With mBEEF, we obtain for monoclinic CdAl4SbAs3Se (space group Pm) (+0.75% equibiaxial strain in (100)) an average electron effective mass of 0.13 m_e.
Calculations on monoclinic InSbF6 (space group C2/m) (uniaxial strain ∥ [100]: -3%) with r2SCAN yield an average electron effective mass of 0.64 m_e.
With r2SCAN, we obtain for tetragonal Ti2Fe2RhCuAl2 (space group P-4m2) (remark: doubtful: it includes the strain energy of another functional's geometry) an enthalpy of formation of -0.5 eV per atom.
Calculations on TaNbO5 (space group Pm) (+2.4% biaxial strain in the (001) plane) with PBEsol (remark: doubtful) yield a direction-averaged hole mass mh (harmonic mean) of 2.230 m_e.